First-principles data

Formula & Case & Theory & Remark & Result \\
\hline
thermal ALD of NiSi2 on Si-terminated NiSi2(111) from Ni(CH2CHCH2)Cp, then SiH4, then H2 & doses: 10 Pa for 2 s then 100 Pa for 10 s then 100 Pa for 10 s, with 5 s purges & a mean-field microkinetic model on r2SCAN+rVV10//rev-vdW-DF2 (worse than guessing on published processes) & this model missed its lab check; growth from the precursor alone may be false; the model has no sink for the precursor's carbon, so any that stays limits growth; no growth of NiSi2, with solid C favoured; that may be false, as this functional puts deposition too far uphill; not yet steady; deposition starts late, within 200 more cycles & net Ni growth per cycle (200 °C) 0.11 atoms/nm²; net Si growth per cycle (200 °C) 0.065 atoms/nm² \\
thermally activated (plasma-free) ALD of NiSi on NiSi(111) exposing both Ni and Si, half-cycles in the order Ni(CO)$_{4}$, SiH$_{2}$I$_{2}$ & doses: 10 Pa for 2 s then 100 Pa for 10 s, with 5 s purges & a mean-field microkinetic model on rev-vdW-DF2 (worse than guessing on published processes) & this model missed its lab check; growth from the precursor alone may be false; the model has no sink for the precursor's carbon, so any that stays limits growth; some by-products' volatility is assumed; no growth of NiSi, with solid C favoured; that may be false, as this functional puts deposition too far uphill; not yet steady & net Ni growth per cycle (100 °C) 0.00 atoms/nm²; net Si growth per cycle (100 °C) 0.034 atoms/nm² \\